Calculated properties

Crystal & Method & Remark & Result \\
\hline
LiF(001) with a RuAl(110) overlayer & r²SCAN+rVV10 & this method failed a lab check: a work of adhesion's change between two substrates & interfacial work of separation 0.35 J/m²; work of adhesion (capped at twice the metal surface energy) 0.35 J/m²; equilibrium wetting angle θ$_{eq}$ 150 degrees \\
Cu$_{3}$Al(021) on BaCu$_{2}$S$_{2}$(100) & r²SCAN+rVV10 & this method failed a lab check: work of separation & interfacial work of separation 1.89 J/m² \\
NaRhO$_{2}$(10$\bar{1}$4) on ZrCoBi(100) & r²SCAN+rVV10 & - & interfacial work of separation 2.05 J/m²; shortest interatomic distance across the interface 1.78 Å; interface dipole potential 0.19 eV \\
Pnma MoGe2(101) on P63/mmc NbSe2(0001) & r²SCAN+rVV10 & - & interfacial work of separation 1.24 J/m²; shortest interatomic distance across the interface 2.50 Å; work function difference (MoGe$_{2}$ minus NbSe$_{2}$) -1.16 eV \\
Nb(100) on WN(10$\bar{1}$0) & r²SCAN+rVV10 & - & interfacial work of separation 3.99 J/m²; shortest interatomic distance across the interface 2.06 Å; work function difference (Nb minus WN) -1.18 eV \\
W-terminated WC(0001) with an Ag(111) overlayer & r²SCAN+rVV10 & - & interfacial work of separation 2.89 J/m²; work of adhesion (capped at twice the metal surface energy) 2.48 J/m²; equilibrium wetting angle θ$_{eq}$ 0 degrees; separation between the metal and substrate slabs 2.50 Å \\
F-43m CdSe(110) on P21/c As2Se3(010) & r²SCAN+rVV10 & - & interfacial work of separation 0.33 J/m²; shortest interatomic distance across the interface 3.16 Å; interface dipole potential 0.41 eV \\
In(001) on TiAlN$_{2}$(001) [rock salt (100)] & r²SCAN+rVV10 & - & interfacial work of separation 1.38 J/m²; shortest interatomic distance across the interface 2.64 Å; work function difference (In minus TiAlN$_{2}$) 2.38 eV \\
Fm-3m LiCl(100) on P21/m HfSe3(001) & r²SCAN+rVV10 & - & interfacial work of separation 0.27 J/m²; shortest interatomic distance across the interface 3.19 Å; interface dipole potential 0.22 eV \\
1T'-MoTe$_{2}$(001) on NbAu$_{2}$(10$\bar{1}$0) & r²SCAN+rVV10 & - & interfacial work of separation 1.79 J/m²; shortest interatomic distance across the interface 2.64 Å; work function difference (MoTe$_{2}$ minus NbAu$_{2}$) 0.70 eV \\
Ni$_{3}$Si(100) on Cu$_{3}$Au(100) & r²SCAN+rVV10 & - & interfacial work of separation 4.40 J/m²; shortest interatomic distance across the interface 2.38 Å; work function difference (Ni$_{3}$Si minus Cu$_{3}$Au) 0.61 eV \\
P-31m Ta2N(10-10) on P63mc AlN(11-20) & r²SCAN+rVV10 & this method failed a lab check: work of separation & interfacial work of separation 3.77 J/m² \\